Computed values

reaction Cu(P(CH3)3)(Cp)* + O* → Cu(cyclo[CCHCHCHCH])(P(CH3)3)* + OH* on Cu(111) | optB88-vdW//rev-vdW-DF2 (remark: the same calculation in rev-vdW-DF2 missed its lab check) | E_a relative to separately adsorbed reactants: 0.83 eV
additional Cl atom in a-Ru70Ta30, mean over cells, without zero-point energy | PBEsol on rescaled r²SCAN geometries (remark: not checked against measurements; a most stable site has a host atom moved to another place, and a lower one may have been missed; a learned potential made the glass) | E_sol (most stable site, per atom, vs. Cl2 gas): 0.71 eV
α-cristobalite SiO2(101) slab with single (Q3) silanols at a coverage of 4.9 nm⁻², Si atom (in C2H7O3Si; bonded to O and 2 C, and to O of the surface) of the adsorbed product of the step O-SiHMe2* + O3 → O-SiMe2(OOOH)* (earlier: SiH2Me2 binds at O-H and loses H as H2), coverage 0.61 per nm² | r²SCAN ΔSCF on r²SCAN+rVV10 geometries (remark: its lab check passed, but had no case like this; the product may have lower forms) | BE(Si 2p3/2) relative to E_vac of the surface prior to adsorption (single-line experimental calibration): 107.15 eV | Si 2p3/2 chemical shift referenced to the substrate's own Si 2p3/2 line: -1.49 eV | initial-state component of the Si 2p3/2 binding energy shift with respect to the substrate line: -1.31 eV | final-state relaxation term in BE(Si 2p3/2) − BE(substrate Si 2p3/2): -0.18 eV
bare Ni(111), N atom (in C6H18N3Ti; bonded to 2 C and Ti; one of 2 alike) of the adsorbed product of the step Ti(NMe2)4 → Ti(NMe2)3* + NMe2*, coverage 1.20 per nm² | r²SCAN+rVV10 (remark: the product may have lower forms) | N–C bond length: 1.45 angstrom | N–Ti bond length: 1.93 angstrom | height above the topmost non-hydrogen atom of the adsorbate-free surface: 3.4 angstrom